DFT results

vacant O site near the boundary between non-crystalline SiO<sub>2</sub> and non-crystalline InGaZnO<sub>4</sub> (model 2), 3.4 Å into the amorphous InGaZnO4 from interface 2, total charge 0, reaction: the O vacancy + H2 → 2 H on its cations
functional: HISS + transition-state theory with a kT/h prefactor
remark: one path at one site in one model; not checked against measurements
base-10 logarithm of the zero-point-corrected forward rate in s⁻¹ at 125 °C: 7.6
base-10 logarithm of the zero-point-corrected forward rate in s⁻¹ at 400 °C: 10.0
log10(k<sub>rev</sub>/s⁻¹) with zero-point energy correction at 125 °C: 2.1
log10(k<sub>rev</sub>/s⁻¹) with zero-point energy correction at 400 °C: 6.7

the aqueous conversion of [SbCl3(H2O)] (seesaw, singlet) to [SbCl3(H2O)2] (square pyramidal, singlet), balanced by liquid water
functional: ωB97M-V/SMD//B3LYP-D4 with no outer waters
remark: not checked against measurements
standard Gibbs energy change (ΔG°, 25 °C): 8.5 kJ mol⁻¹

V–La pair (neutral atoms, isolated), minimum-energy electronic state among those found
functional: scalar-relativistic r2SCAN
highest occupied molecular orbital energy at a separation of 1.3 Å: -3.66 eV
highest occupied molecular orbital energy at a separation of 1.4 Å: -3.35 eV
highest occupied molecular orbital energy at a separation of 1.5 Å: -3.10 eV
highest occupied molecular orbital energy at a separation of 1.6 Å: -2.78 eV
highest occupied molecular orbital energy at a separation of 1.8 Å: -2.51 eV
highest occupied molecular orbital energy at a separation of 2 Å: -3.24 eV

OH-terminated amorphous SiO<sub>2</sub> (4.1 OH nm⁻²), reaction [C8H10O2Si]H* + RuO4 → [C8H10O2Si]ORuO2(OH)* at a full inhibitor layer of trimethoxy(phenyl)silane (bound by SiPh(OMe)3 + H* → SiC8H11O2* + CH4O; 2.1 per nm²), less one molecule per cell,, 10 Pa gas pressure, 1.45 nm² cell
functional: transition-state theory on r2SCAN+rVV10
remark: not checked against measurements; a lower path may exist; one patch of a glass that a learned potential made; the reference layer relaxed to a lower form; the slab has a lower form; with estimated vibrations
log10 of the net rate per site in s⁻¹ at 150 °C, ignoring competing reactions: -5.1
log10 of the net rate per site in s⁻¹ at 250 °C, ignoring competing reactions: -4.1
log10 of the net rate per site in s⁻¹ at 350 °C, ignoring competing reactions: -3.4

otherwise hydrogen-terminated Si(001) 2x1 surface, reaction Si4H10(g) → Si2H5* + Si2H5* (dissociative adsorption) at the two atoms of one dimer (bare Si and bare Si), 2.36 nm² supercell
functional: transition-state theory on RPBE//r2SCAN+rVV10
remark: r2SCAN+rVV10 missed its lab check on barriers; a lower path may exist
log10 r (r in s⁻¹ per free site), from the gas phase at 1 Torr and 400 °C: -7.1
log10 r (r in s⁻¹ per free site), from the gas phase at 1 Torr and 600 °C: -5.3
log10 r (r in s⁻¹ per free site), from the gas phase at 1 Torr and 800 °C: -4.1
log10 r (r in s⁻¹ per free site), from the gas phase at 1 Torr and 1000 °C: -3.3

reduced-density amorphous InGaZnO<sub>4</sub> (ρ = 5.53 g cm⁻³), O atom (bonded to 1 In, 1 Ga and 2 Zn; 3.17 Å from the defect) at an O vacancy (charge 0; the missing O was bonded to 2 In, 1 Ga and 1 Zn; nearest metals Zn at 1.5 Å, Ga at 1.6 Å, In at 2.3 Å, In at 2.6 Å and Zn at 3.8 Å)
functional: r2SCAN
remark: such values missed their lab check; a learned potential made the glass
¹⁷O quadrupole coupling constant (C_Q): -4.09 MHz
η<sub>Q</sub>: 0.36

an uncharged 180° domain wall in an SnS-type monolayer of SnSe, at -2% strain along the armchair axis with the other axis held, started on a row with an upper metal, two walls per 6 cells
functional: r2SCAN+rVV10
remark: not checked against measurements; the wall may be at a saddle, and functionals differ widely
domain-wall energy per unit length (negative when stripes are favoured): 27.96 meV/Å
maximum polar displacement between domain walls normalized to the single-domain value: 0.44

gas-phase reaction BBr3(AsH3) → BBr3 + AsH3
functional: PBE0-D3(BJ)
remark: this method missed its lab check
enthalpy of bond dissociation at 298 K: 23.3 kJ mol⁻¹
entropy of reaction at 298 K and 1 bar: 149 J/(mol K)

the gas-phase ion-pair formation e⁻ + nPrNH2 → CH3CH2CH2NH⁺ (rearranged) + H⁻ + e⁻, parent molecule: propylamine
functional: CCSD(T)//ωB97X-D3(BJ)
remark: not checked against measurements
thermochemical threshold at 0 K: 8.73 eV

Zr<sub>5</sub>AlSb<sub>3</sub> (space group P6<sub>3</sub>/mcm), r2SCAN lattice parameters and atomic positions
functional: r2SCAN+SOC + Boltzmann transport with a constant mean free path
remark: the same calculation in r2SCAN missed its lab check
ordinary Hall coefficient R<sub>0</sub> at 295 K in a weak field parallel to a (negative for electron-like carriers): 4.42 ×10⁻¹⁰ m³/C
initial slope dρ_H/dB of the ordinary Hall resistivity at 295 K for B ∥ c (negative if electron-like): -13.0 ×10⁻¹⁰ m³/C
direction-averaged initial slope dρ_H/dB of the ordinary Hall resistivity at 295 K (negative if electron-like): -1.37 ×10⁻¹⁰ m³/C

a shorted capacitor of tetragonal (P4mm) PbTiO3 (001) between Ir-ended IrAl(001) electrodes, 17 cation planes thick, ending in TiO2, CsCl-type IrAl strained to fit the film, abrupt single-domain model
functional: r2SCAN+rVV10
remark: not checked against measurements; the electrode is strained by up to 8.3%; carriers spilled into the film in r2SCAN+rVV10, so barriers and fields reflect a pinned band edge, not the interface
normal component of the zero-field polarisation for the structure at the film's mid-thickness: 78.9 μC/cm²
electric displacement field (D) at the film midplane: 77.2 μC/cm²

CsCl-type LaZn (space group Pm-3m)
functional: RPBE + Boltzmann transport with electron-phonon scattering
remark: the same calculation in r2SCAN missed its lab check on Hall coefficients for a constant mean free path; the lattice has imaginary phonons at 295 K in one or more functionals
low-field Hall coefficient R<sub>0</sub> at T = 295 K: -3.32 ×10⁻¹⁰ m³/C
295 K carrier Hall mobility (phonon scattering only): 8.1 cm² V⁻¹ s⁻¹

amorphous oxide of Ga and Zn in the atomic ratio 1:2, O atom (bonded to 2 Ga and 1 Zn at 1.81 to 1.98 Å), defect-free, melt-quenched sample 2
functional: LAK on r2SCAN geometries
remark: such values missed their lab check; a learned potential made the glass
¹⁷O quadrupole coupling constant (C_Q): 5.06 MHz

aqueous-phase scission of the germanium–silicon bond in Ge(SiH<sub>3</sub>)(OH)<sub>2</sub>-SiH<sub>3</sub> (a molecular model for SiGe) by the HF<sub>2</sub>⁻ ion, no further explicit waters, etchant at 1 mol/L, associative path
functional: ωB97M-V/C-PCM//B3LYP-D4
remark: this method missed its lab check; with so few waters the separated reactants lie too high, so the etchant seems too reactive
ΔG of the reactant complex vs. separated reactants (25 °C): 3.6 kJ mol⁻¹
relative Gibbs energy of TS1 (Ge-F formation, 25 °C, separated reactants taken as zero): 45.2 kJ mol⁻¹
G(first intermediate, adduct) − G(separated reactants) at 25 °C: 18.3 kJ mol⁻¹
ΔG<sub>TS2</sub> relative to the free reactants (Ge-Si breaking, T = 25 °C): 112.0 kJ mol⁻¹
Gibbs free energy of the second intermediate (bond cleaved, new group on the central atom) relative to the separated reactants at 25 °C: 104.6 kJ mol⁻¹
G<sub>rel</sub> of the 3rd TS (2 H transfers, T = 25 °C, separated reactants as reference): 104.8 kJ mol⁻¹

Ni at the Σ3 (111)[1-10] symmetric tilt grain boundary in bcc W, 1.44 solute atoms per nm²
functional: RPBE
remark: the same calculation in r2SCAN missed its lab check
minimum segregation energy over all sites, relative to the most stable bulk W site (negative if bound): -1.70 eV

F–Ru pair (neutral atoms, isolated), lowest-lying state found, measured from the free-atom dissociation limit
functional: scalar-relativistic MP2
remark: not checked against measurements
pair potential V(r) at r = 0.7 Å: 232.7 eV
pair potential V(r) at r = 0.8 Å: 132.5 eV
pair potential V(r) at r = 0.9 Å: 78.17 eV
pair potential V(r) at r = 1 Å: 46.35 eV
pair potential V(r) at r = 1.1 Å: 26.71 eV
pair potential V(r) at r = 1.2 Å: 14.31 eV